| crystal | symmetry | case | method | result |
|---|---|---|---|---|
| strontium magnesium silicide SrMgSi2 | Pnma | (100) face, outermost layer Si, subsurface Sr | DFT (r2SCAN) | change in distance of the outermost Si atoms from the slab midplane on relaxation -0.08 Å |
| cadmium beryllium sulfide Cd3BeS4 | I-42m | lithium-for-beryllium substitution | DD-RSH-CAM | transition level ε(−/+) measured from the VBM 0.77 eV; transition level ε(−/+) measured down from the CBM 2.48 eV |
| kesterite Cu2ZnSnS4 | - | zinc on the tin site, growth conditions giving the lowest defect formation energy | r2SCAN with HSE06 band edges | defect formation energy at the valence band maximum (q = 0) 2.23 eV; defect formation energy at the valence band maximum (q = -1) 2.29 eV; defect formation energy at the valence band maximum (q = -2) 2.72 eV |
| Ca3Si9B36C | R3m | neutral calcium monovacancy, Ca-rich | DFT (r2SCAN) | unrelaxed E_form 4.32 eV; change in total magnetic moment 0.0 μB |